ZrNiCuIn in F-43m
functional: r²SCAN
DOS at the Fermi level: 0.38 per eV per atom

La2ZnGa in P4/mmm
functional: r²SCAN
DOS at the Fermi level: 1.15 per eV per atom

Fe2CoRh6 in Fmmm
functional: r²SCAN
DOS at the Fermi level: 1.16 per eV per atom

Ta2TeSe2 in P2_1/m
functional: r²SCAN
DOS at the Fermi level: 0.39 per eV per atom

GaPdIrHf in I-4m2
functional: r²SCAN
DOS at the Fermi level: 0.16 per eV per atom

Pd3LaS4 in Pm-3n
functional: r²SCAN
DOS at the Fermi level: 0.44 per eV per atom

Tl2Ga2Te3 in C2/m
functional: r2SCAN+rVV10
DOS at the Fermi level: 0.014 per eV per atom

Ir4Cu3CaO12 in Im-3
functional: r²SCAN
DOS at the Fermi level: 0.34 per eV per atom

NdPt in Cmcm
functional: r²SCAN
DOS at the Fermi level: 0.64 per eV per atom

Ca2Pd4Ga3Al in P-4m2
functional: r²SCAN
DOS at the Fermi level: 0.49 per eV per atom

Zn5Sc in P6/mmm
functional: r²SCAN
DOS at the Fermi level: 0.34 per eV per atom

Ba3NiRuIrO9 in P-3m1
functional: r2SCAN+U
DOS at the Fermi level: 0.33 per eV per atom